Simulation summary

Si2N2O (Cmc21), P substitutional on Si complexed with an Al substitutional on Si, charge +1, spin 1/2, about C1 symmetry, nucleus: N with 2 Si at 1.69 to 1.71 Å and 1 Al at 1.80 Å, 2.88 Å from the atom with the most spin by hybrid DFT (HSE06) => p-projected spin magnetization within the atom's PAW sphere 0.046 electrons
the aqueous oxidation of the Al-As bond of Al(OH)2(H2O)-AsH2 (a cluster model of AlAs) by H2O2, 3 further explicit waters, etchant at 1 mol/L, multistep oxidation by LC-ωPBE-D3(BJ)/SMD//B3LYP-D4 (remark: this method missed its lab check; includes the metal's uptake of water; the metal may hold too few waters) => Gibbs free energy of the product complex relative to the separated reactants at 25 °C -390.4 kJ mol⁻¹
Si(001)-2×1 surface without adsorbates, band of the Ge-O stretch of OH bonded to Ge (one mode per cell) at the reacting site after the step H2O(g) → OH* + H* (at neighbouring atoms of two dimers in one row (bare Ge and bare Ge)), 2.4 nm² cell by DFT-PBEsol (remark: the product may have lower forms) => average interatomic distance in the bonds that stretch 1.809 Å
alpha-quartz SiO2, interstitial Cu complexed with a C substitutional on O, charge +2, spin 1/2, about C1 symmetry, nucleus: Si with 3 O at 1.57 to 1.68 Å and 1 C at 1.84 Å, 1.84 Å from the atom with the most spin by DD-PBE0 on HSE06 geometries (remark: may be spin-contaminated) => atomic spin population (Voronoi partitioning) 0.031 electrons
hydroxylated α-Al2O3(0001), with 15.3 bridging OH per nm², ordered monolayer of the aminosilane C15H36N2Si (O-H* + R-SiMe2(NMe2) → O-SiMe2R* + HNMe2, R = 11-aminoundecyl), 2.04 molecules per nm², 2 per cell by rev-vdW-DF2 (remark: this kind of calculation missed its lab check; such changes were mostly too negative) => ΔΦ (vacuum level shift, no band bending) 0.08 eV
(001)-oriented monoclinic HfO2 on amorphous SiO2, O atom (bonded to 1 Si at 1.59 Å and 1 Hf at 1.99 Å with an angle of 141°; 4.6 Å from the defect's centre; 1.3 Å into the amorphous SiO2 from the interface) at an O vacancy (charge -1; spin moment 1 μB; 0.6 Å into the amorphous SiO2 from the interface) in a stack by HSE06 ΔSCF (remark: atoms' shifts narrowly missed their lab check; one small model of the interface; the mean of any spin-split line; includes this model's interface dipole) => ΔE_B(O 1s) relative to the average inside defect-free monoclinic HfO2 -0.42 eV
otherwise clean GaN(10-10) surface, reaction CH3* + H* → CH4(g) (recombinative desorption) at two top atoms that face each other across a trough (Ga-CH3 and N-H), 1.32 nm² cell by RPBE//r2SCAN+rVV10 (remark: not checked against measurements) => ΔE to the non-interacting products (reaction energy) 0.57 eV, pre-desorption reaction energy (to adsorbed products) 0.69 eV, E_des of the gaseous product -0.11 eV
Ga-site-doped InGaZnO4 (R3m, W/(W + Ga) = 4 at.%, N_W = 4.9×10²⁰ cm⁻³), crystal with Ga and Zn in separate layers, periodic array of neutral dopants, at the undoped r2SCAN lattice, site symmetry 3m, no spin-orbit coupling by DFT (r2SCAN) (remark: not checked against measurements; another form is close in energy, and other methods may prefer it) => penetration of the Fermi level into the conduction band 0.776 eV
In-Ga-Zn oxide (amorphous, 2:1:1 metal atomic ratio), O atom (bonded to 1 In, 2 Ga and 1 Zn; 2.78 Å from the defect) at an O vacancy (charge +2; the missing O was bonded to 2 In and 1 Ga; nearest metals In at 2.0 Å, In at 2.3 Å, Ga at 2.5 Å, In at 3.1 Å and In at 3.4 Å) by LAK on r2SCAN geometries (remark: such values missed their lab check; a learned potential made the glass; includes a lasting rearrangement of the glass) => C_Q(¹⁷O) 2.30 MHz
Ti–Br bond cleavage in TiBr* on Al-terminated Al3Ti(110) precovered to 5.7 Al(CH3) per nm², 1.4 nm² cell by r2SCAN+rVV10//rev-vdW-DF2 (remark: this method puts whole depositions too far uphill; the layer rearranges into a lower form than its reference; an adsorbed state may be short-lived; the layer has a lower arrangement that the search missed; the search may have missed a lower arrangement of the layer) => Δ_rE for separately adsorbed species 0.48 eV
CuInP2S6-type monolayer of AgBiP2Se6 in its polar form, the polar form is taken with its dipole pointing up, in an applied vertical field D/ε0, positive upward, atoms held fixed, steps are vacuum above minus below, without the applied field's own drop by HSE06 on r2SCAN+rVV10 geometries (remark: not checked against measurements) => dipole potential step at E_ext = -2 V/nm -1027.1 mV, dipole potential step at E_ext = 0 V/nm 83.6 mV, dipole potential step at E_ext = 2 V/nm 1194.1 mV
gadolinium-doped Hf0.25Zr0.75O2, monoclinic P21/c polymorph, 6.25% cation-site substitution, 1.56% of O sites vacant as compensation, stress-free, one quasi-random Zr23Hf7Gd2O63 cell by r2SCAN+rVV10 => Q_Bader(Gd), mean 2.20 e, Q_Bader(Zr), mean 2.68 e, Q_Bader(Hf), mean 2.72 e, Q_Bader(O), mean -1.35 e
Si(CH3)3(NHSiF3) + H3PO4 reaction leading to Si(CH3)3(NH2) + SiF3(OP(O)(OH)2) in an aqueous medium, undissociated molecules at 1 mol/L in pure water, no explicit solvent by DLPNO-CCSD(T)/CBS//B3LYP-D4 plus ωB97M-V/SMD solvation (remark: checked against only a few measurements) => Gibbs free energy of reaction at 25 °C 1.3 kJ mol⁻¹
gas-phase dissociation MnCp(CO)(NCMe)⁺ → MnCp(CO)⁺ + MeCN, NCMe: acetonitrile by ωB97M-V//ωB97X-D3(BJ) (remark: not checked against measurements; a ground state's spin is unsure) => ΔE of dissociation at 0 K 1.54 eV
*CH3C(CH3)NCH → *CH3C(CH3)N + *CH on the Al-terminated (100) facet of NiAl by rev-vdW-DF2 (remark: this method missed its lab check; a structure isn't fully relaxed) => E_a from the adsorbed reactant 0.91 eV
ScAl (Pm-3m), vacancy-assisted Mg migration, on Al's site, paired with a vacancy of Al by DFT (r2SCAN) => q_Bader(Mg) at the transition state 1.06 e, magnetic moment of Mg at the transition state 0 μB, relaxation volume at the saddle point 15.0 Å3, minimum Mg-Sc distance at the transition state 2.94 Å, minimum Mg-Al distance at the transition state 3.15 Å
diffusion of the pair of substitutional Ni and a vacancy on Al sites along the (112)[1-10] symmetric tilt grain boundary in θ-CuAl2 by DFT (r2SCAN) (remark: not checked against measurements; the defect's lowest form includes an antisite, and might come apart; a path might leave an antisite behind; a lower path may exist) => activation energy for migration along [1-10] 1.62 eV, activation energy for migration along [11-1] 1.62 eV, lowest-direction migration energy relative to bulk 0.75 eV, migration barrier in the easiest direction minus the bulk's, plus the segregation energy -1.37 eV
ZnTe (F-43m), Al substitutional on Zn complexed with an Al substitutional on Zn, charge 0, Cs symmetry, local vibrational mode: the 2nd highest of 5 by HSE06 at r2SCAN's lattice => ω_harm (64-site cell, 1 k-point) 308 cm^-1
Ge→Rh substitution (Ge in place of Rh) at the Σ3 (111)[1-10] symmetric tilt GB in CsCl-structure RhAl, substituting on the most open Rh site, one solute atom per 0.61 nm² by DFT (r2SCAN) (remark: not checked against measurements) => segregation energy relative to a substitutional site in bulk RhAl (negative = favorable segregation) -0.95 eV
single Ga adatom on clean MgO(100) by r2SCAN+rVV10 (remark: this method missed its lab check on metal adatoms) => adsorption energy relative to the free atom (negative = bound) -1.063 eV
rearranged form of bare monoclinic HfO2(001), then modified (O replaced by 2 Cl: 2.8 per nm²), recoil ejection of HfCl from the surface, kick along the outward normal to the group HfCl as a whole with ligands that it shared with its neighbours, which has 4 Hf-O, 1 Hf-Cl and 1 Cl-Hf bonds to the surface and whose Hf lies 3.39 Å below the highest atom, 1.06 nm² cell at 0 K, one trajectory after a recoil of 17.78 eV, the departing fragment being the kicked atoms with any ligands that hung on them, less any that have broken away by r2SCAN molecular dynamics (remark: may be off, as the trajectory didn't conserve energy well) => force opposing the fragment's departure at 14.46 fs 7.22 eV/Å, force opposing the fragment's departure at 27.07 fs 7.53 eV/Å, force opposing the fragment's departure at 44.39 fs 5.33 eV/Å, force opposing the fragment's departure at 65.39 fs 3.55 eV/Å, force opposing the fragment's departure at 86.39 fs 3.21 eV/Å, force opposing the fragment's departure at 112.9 fs 2.08 eV/Å
aqueous acid attack by H3O⁺ on cluster-modeled WO3 (WO2(OH)-OWO2OH) with hydrolytic W-O bond rupture, no further explicit waters, etchant at 1 mol/L, hydrolysis by ωB97M-V/SMD//B3LYP-D4 (remark: this method missed its lab check; the change with temperature is unreliable; rough, as its top isn't a saddle; the metal has fewer neighbors than in many solids, so may react far more easily than its film; the metal may hold too few waters; with so few waters the barrier may be far off; ωB97M-V's barriers on metals are below measured ones; forms with a further bridge, which can be much lower, were left out) => Gibbs free energy barrier at 80 °C (largest rise from the reactants or any preceding minimum) 33.1 kJ mol⁻¹, log10(k_Eyring/s⁻¹) per bond at 80 °C with 1 mol/L etchant 8.0, Gibbs free energy barrier at 160 °C (largest rise from the reactants or any preceding minimum) 42.2 kJ mol⁻¹, log10(k_Eyring/s⁻¹) per bond at 160 °C with 1 mol/L etchant 7.9
In-Ga-Zn oxide (amorphous, 3:1:1 metal atomic ratio), H atom (of a hydroxyl; nearest O at 0.975 and 1.89 Å; its O has Zn at 1.97 Å (which has 4 O), In at 2.17 Å (6 O), In at 2.60 Å (6 O)) at interstitial H (charge -1; as a hydroxyl; nearest metals Zn at 2.4 Å, In at 2.6 Å, Ga at 2.6 Å, In at 2.7 Å and In at 2.9 Å) by HSE06 on r2SCAN geometries (remark: such values missed their lab check, which had only other elements; a learned potential made the glass; metals trap two of the electrons, and in HSE06 such forms are almost never as stable as charge +1; includes a lasting rearrangement of the glass) => ²H quadrupolar coupling constant (C_Q) 0.263 MHz, asymmetry parameter of the nuclear quadrupole interaction 0.04
HfZrO4 (Pc), interstitial H complexed with a Ta substitutional on Hf, net spin 1 μB at charge +1 and 0 μB at charge 0, in a metastable form at charge +1 by DFT (r2SCAN) (remark: one charge is never the lowest (negative U); such values missed their lab check) => lattice relaxation energy in charge state +1, starting from the relaxed structure of charge state 0 2.04 eV
m-ZrO2 (space group P21/c) with substitutional Sc at 6.25% of cation sites and Cl at 3.12% of anion sites, stress-free, one quasi-random Zr30Sc2O62Cl2 cell by r2SCAN+rVV10 => one third of the trace of the static dielectric tensor at fixed strain 20.3, lowest principal static dielectric constant at constant strain 16.9, intermediate principal value of the clamped static dielectric tensor 21.4, largest principal static dielectric constant at fixed strain 22.7
amorphous In-Ga oxide (In:Ga = 3:1), O atom (bonded to 1 In and 2 Ga; 3.66 Å from the defect) at an O vacancy holding two H (charge +2; as one H on metal and a hydroxyl; the missing O was bonded to 3 In and 1 Ga; nearest metals In at 2.1 Å, Ga at 2.2 Å, In at 2.2 Å, In at 2.5 Å and In at 3.4 Å) by LAK on r2SCAN geometries (remark: such values missed their lab check; a learned potential made the glass) => C_Q(¹⁷O) 4.64 MHz
3R-MoS2, interstitial Mn by DD-RSH-CAM => r_min(Mn–S), charge state q = +2 2.45 Å, r_min(Mn–S), charge state q = +1 2.45 Å, r_min(Mn–S), charge state q = 0 2.43 Å
NbN (P-6m2), vacancy-assisted Ta migration, on Nb's site, paired with a vacancy of Nb by DFT (r2SCAN) => q_Bader(Ta) at the transition state 1.83 e, magnetic moment of Ta at the transition state 0.02 μB, relaxation volume at the saddle point -2.2 Å3, minimum Ta-N distance at the transition state 2.14 Å
a-Ga-Zn-O (cation ratio Ga:Zn = 2:1), O atom (bonded to 2 Ga and 1 Zn at 1.84 to 1.93 Å), defect-free, quenched sample 4 by HSE06 on r2SCAN geometries (remark: such values missed their lab check; a learned potential made the glass) => C_Q(¹⁷O) 5.74 MHz
atomic Cl adsorbed on Si-terminated PtSi(011) (axes b < a < c) precovered with 17.7 Pt per nm², 1.58 nm² cell by rev-vdW-DF2 (remark: this method missed its lab check on clean surfaces) => surface binding energy of the adsorbate, E_b (negative if bound) -3.07 eV, ΔΔE_ads vs. clean surface (positive = weaker binding) 0.75 eV
bilayer of GaSe-type Ga2SSe (Se-Ga-Ga-S from the bottom) on GaSe-type Ga2SSe (S-Ga-Ga-Se from the bottom) sliding from AbbA BaaB to AbbA CbbC stacking, sites lettered from the bottom, anions in capitals by rev-vdW-DF2 (remark: not checked against measurements; sensitive to the choice of valence shells) => interlayer binding energy (in AbbA BaaB stacking) 15.94 meV/Å², energy barrier to sliding out of AbbA BaaB stacking 13.41 meV per unit cell, sliding barrier per area (out of AbbA BaaB stacking) 1.136 meV/Å², activation energy for sliding out of the AbbA CbbC stacking 11.38 meV per unit cell, peak interlayer shear stress (out of AbbA BaaB stacking) 254 MPa
cubic BAs, interstitial Ti, in the lowest form on its migration path by DFT-PBEsol (remark: not checked against measurements) => relaxation volume of the defect with charge 0 15.0 Å3